When the etch step (*O)2SiF2 + ClF3(g) → (*O)SiF3 + *OClF2 (ClF3 breaking the Si-O back bond; once the site has reacted with 1 HF) on a-SiO2 with 4.1 surface OH sites per nm² (fourfold-coordinated Si, initially 1.57/1.58 Å from its F neighbors and 1.60/1.61 Å from its O neighbors, 1.61 Å bond dissociates, 1.45 nm² simulation cell) is calculated with rev-vdW-DF2//r²SCAN+rVV10 (remark: not checked against measurements; one patch of a glass that a learned potential made; one site of one small amorphous model; the surface is metastable, as it has a lower form), the initial-state adsorption energy Ead (negative for binding) is -0.69 eV, the product energy relative to the separated reactants is -0.70 eV and the reaction energy from separated reactants to product at the most favorable site found is -1.01 eV.